First-principles data

Task: estimate the r2SCAN with HSE06 band edges result for interstitial Mn in CuAu-ordered GaAlAs2 (P-4m2) (an ordered alloy) (remark: a lower state may be missing; such peaks were too low in GaN).
Answer: photoluminescence peak energy for radiative recombination of a valence-band hole with the defect in charge state +1 0.46 eV

Q: What does r2SCAN with HSE06 band edges give for C on Al's site in Ga7AlAs8 (F-43m) (an ordered alloy) (remark: a charge may not be stable; such peaks were too low in GaN; this method missed its lab check on levels)?
A: The photoluminescence peak energy for radiative recombination of a valence-band hole with the defect in charge state 0 is 0.91 eV.

Task: estimate the r2SCAN with HSE06 band edges + a polaron self-interaction correction result for a lithium dopant on a magnesium site in ZnMgO2 (Pmc2_1, #26) (an ordered alloy) (remark: such peaks were too low in GaN; this method missed its lab check on levels).
Answer: peak photon energy emitted if electron capture by the 0 charge state is radiative 1.83 eV

Task: estimate the r2SCAN+rVV10 with HSE06 band edges result for an iron dopant on a cadmium site in CdMg3Te4 (P-43m, #215) (an ordered alloy) (remark: such peaks were too low in GaN; this method missed its lab check on levels).
Answer: peak photon energy emitted if electron capture by the +1 charge state is radiative 1.74 eV

Task: estimate the r2SCAN with HSE06 band edges result for a rhenium dopant on a gallium site in corundum-type Ga2O3 (remark: such peaks were too low in GaN).
Answer: peak photon energy emitted if electron capture by the +2 charge state is radiative 1.46 eV

Q: What does r2SCAN with HSE06 band edges give for a cerium dopant on an aluminum site in Al3InP4 (P-43m, #215) (an ordered alloy) (remark: such peaks were too low in GaN; not checked against measurements)?
A: The peak photon energy emitted if electron capture by the +1 charge state is radiative is 1.58 eV.

Task: estimate the r2SCAN+rVV10 with HSE06 band edges result for a platinum dopant on an arsenic site in monoclinic As2Se3 (P2_1/c, #14) (on the 4e site with 3 Se neighbours at a mean 2.42 Å) (remark: such peaks were too low in GaN).
Answer: photoluminescence peak energy for radiative recombination of a valence-band hole with the defect in charge state -1 0.76 eV

Q: What does r2SCAN with HSE06 band edges give for Ce on Pb's site in tetragonal PbTiO3 (P4mm) (remark: such peaks were too low in GaN; not checked against measurements)?
A: The peak photon energy emitted if electron capture by the +2 charge state is radiative is 1.18 eV.

Q: What does r2SCAN with HSE06 band edges + a polaron self-interaction correction give for a lanthanum dopant on a carbon site in Si2CN4 (Aea2, #41) (remark: such peaks were too low in GaN; this method missed its lab check on levels)?
A: The peak photon energy emitted if electron capture by the 0 charge state is radiative is 2.06 eV.

Q: What does r2SCAN with HSE06 band edges give for a silver dopant on a niobium site in trigonal NbLiO3 (remark: such peaks were too low in GaN)?
A: The photoluminescence peak energy for radiative recombination of a valence-band hole with the defect in charge state -3 is 1.84 eV.

Task: estimate the r2SCAN+rVV10 with HSE06 band edges result for a rhenium dopant on an aluminum site in Al2SbAs (P-4m2, #115) (an ordered alloy) (remark: such peaks were too low in GaN).
Answer: peak photon energy emitted if electron capture by the +1 charge state is radiative 0.69 eV

Q: What does r2SCAN with HSE06 band edges give for Au on Hf's site in HfZrO4 (P21) (an ordered alloy) (remark: such peaks were too low in GaN)?
A: The photoluminescence peak energy for radiative recombination of a valence-band hole with the defect in charge state -2 is 1.97 eV.

Task: estimate the r2SCAN+rVV10 with HSE06 band edges result for a rhodium dopant on a zinc site in ZnTe (F-43m, #216) (remark: such peaks were too low in GaN).
Answer: photoluminescence peak energy for radiative recombination of a valence-band hole with the defect in charge state -1 0.97 eV

Q: What does r2SCAN+rVV10 with HSE06 band edges give for a ruthenium dopant on a germanium site in Ge4Se3S (P-1, #2) (an ordered alloy, on the 2i site with 1 S + 2 Se neighbours at a mean 2.53 Å) (remark: a charge may not be stable; such peaks were too low in GaN)?
A: The photoluminescence peak energy for radiative recombination of a valence-band hole with the defect in charge state -1 is 0.60 eV.

Q: What does r2SCAN with HSE06 band edges give for an iridium dopant on a tantalum site in anosovite-type Ta3N5 (on the 8f site with 6 N neighbours at a mean 2.09 Å) (remark: a charge may not be stable; such peaks were too low in GaN)?
A: The peak photon energy emitted if electron capture by the 0 charge state is radiative is 0.72 eV.

Q: What does r2SCAN+rVV10 with HSE06 band edges give for a tin dopant on a magnesium site in ZnMgSe2 (P-4m2, #115) (an ordered alloy) (remark: such peaks were too low in GaN)?
A: The peak photon energy emitted if electron capture by the +2 charge state is radiative is 1.03 eV.